Computed values

According to transition-state theory on HSE06-D3(BJ)//r²SCAN+rVV10, the etch step (*O)SiCl3 + HCl(g) → *OH + SiCl4(g) (HCl breaking the last Si-O back bond; once the site has reacted with 2 HCl) on α-cristobalite SiO2(101) surface with a coverage of 4.9 Cl/nm² (1.63 nm² cell) (remark: r2SCAN+rVV10 missed its lab check on barriers) has a log₁₀ of the barrier-crossing rate (s⁻¹ per free site) from the gas phase at 25 °C and 1 Torr of -19.1, a log₁₀ of the barrier-crossing rate (s⁻¹ per free site) from the gas phase at 250 °C and 1 Torr of -10.1, a log₁₀ of the barrier-crossing rate (s⁻¹ per free site) from the gas phase at 600 °C and 1 Torr of -5.2, a log₁₀ of the surface reaction rate constant k (s⁻¹) from the adsorbed state at 25 °C of -13.8 and a log₁₀ of the surface reaction rate constant k (s⁻¹) from the adsorbed state at 250 °C of -3.4.